formula, symmetry, method, CIE L*, CIELAB a*, CIE 1976 b* coordinate, CIELAB chroma C*
Ir2MgY3, P4/mmm, DFT (r2SCAN), 72, 2, 6, 6
Ni5Th3, P-62m, DFT (r2SCAN), 79, -1, 0.00, 2